Task: estimate the DFT-PBEsol result for Au2 Ba2 S5 U1 [C2/m, monoclinic].
Answer: bulk modulus 56 GPa

Q: What does Stillinger-Weber (force field) give for Cd3 Hg2 S3 Te2 [I4̄m2, tetragonal]?
A: The bulk modulus is 52 GPa.

Q: What does DFT-PBEsol give for Ag2 In1 Sc3 [P4/mmm, tetragonal] (at the lattice parameters of Sc₃Zn₂In)?
A: The bulk modulus is 105 GPa.

Task: estimate the PET-MAD-S 1.6 (machine-learned potential) result for Au1 Cd1 K1 Te2 [P2/c, monoclinic].
Answer: bulk modulus 17 GPa

Q: What does PET-MAD-S 1.6 (machine-learned potential) give for Al4 W1 [I4/m, tetragonal] (remark: doubtful: the cell is unstable against strain in DFT)?
A: The bulk modulus is 129 GPa.

Q: What does DFT (r2SCAN) give for Bi2 Br1 Cl1 O8 Sb4 [I4/mmm, tetragonal]?
A: The bulk modulus is 76 GPa.

Task: estimate the MACE-MPA-0 (machine-learned potential) result for Ti3V2Mn3 [Immm].
Answer: bulk modulus 174 GPa

Q: What does DFT-PBEsol give for Ta6 Te1 [C2/c, monoclinic]?
A: The bulk modulus is 154 GPa.